DFT results

| Formula | Space group | Theory | Remark | E_f [eV/atom] | measured |
|---|---|---|---|---|---|
| AgZr | #221 | rev-vdW-DF2 | doubtful: it includes the strain energy of another functional's geometry | 0.00 | - |
| AlGaCu2O4 | #164 | r²SCAN | doubtful: it includes the strain energy of another functional's geometry | -1.87 | - |
| NiCoFe2 | #65 | MACE-MPA-0 (machine-learned potential) | - | 0.00 | - |
| rock-salt ZnS | Fm-3m | RPBE | doubtful: it includes the strain energy of another functional's geometry | -0.41 | ZnS (phase not stated): formation enthalpy = -201 kJ/mol (298 K) |
| AlGaSc2O6 | #8 | LDA | - | -3.24 | - |
| SrRb4Se2F2 | #123 | PET-MAD-S 1.6+D3(BJ) (machine-learned potential) | - | -1.81 | - |
| ZrTiTe4 | #10 | rev-vdW-DF2 | - | -0.80 | - |
| CoMn3La4Si4 | #25 | MACE-MPA-0 (machine-learned potential) | - | -0.57 | - |
| Sb2Se3 | Pnma | r2SCAN+D3(BJ) | doubtful: it includes the strain energy of another functional's geometry | -0.28 | formation enthalpy = -30.5 kcal/mol, or -0.265 eV/atom (298 K, high-temperature calorimetry) |
| TiSrI2 | #164 | LDA | doubtful: it includes the strain energy of another functional's geometry | -0.88 | - |
| TaSSe | #186 | rev-vdW-DF2 | doubtful: it includes the strain energy of another functional's geometry | -1.00 | - |
| Nb6InSn | Pm-3 | revPBE | doubtful: it includes the strain energy of another functional's geometry | -0.04 | - |